amorphous Al2O3 bearing 7.2 OH groups per square nanometer, surface O atom (bonded to 3 Al; 3.3 Å below the adsorbate-free surface's top heavy atom) beside intact adsorbed CF2, coverage = 0.90/nm2 / PBEsol ΔSCF on r²SCAN+rVV10 geometries (remark: its lab check passed, but had no case like this; one small patch, and a learned potential made the glass; the surface is metastable, as it has a lower form; at best metastable, as a reacted form is lower; a bond of the surface opens) / oxygen 1s ionisation energy referred to the adsorbate-free surface's vacuum level after calibration against a single measured line 536.95 eV / O 1s core-level shift with respect to the substrate line 0.90 eV
amorphous SiO2 bearing 4.1 OH groups per square nanometer, surface O atom (bonded to Si, and to Hf of the adsorbate; 0.6 Å below the adsorbate-free surface's top heavy atom; one of 2 alike) beside the adsorbed product of the step O-H* + O-Hf(NEt2)3* → (O)2Hf(NEt2)2* + HNEt2 (earlier: Hf(NEt2)4 binds at O-H and loses NEt2 as HNEt2), coverage = 0.69/nm2 / HSE06 ΔSCF on r²SCAN+rVV10 geometries (remark: its lab check passed, but had no case like this; one small patch, and a learned potential made the glass; the surface is metastable, as it has a lower form; the product may have lower forms) / oxygen 1s ionisation energy referred to the adsorbate-free surface's vacuum level after calibration against a single measured line 536.48 eV / O 1s core-level shift with respect to the substrate line -1.69 eV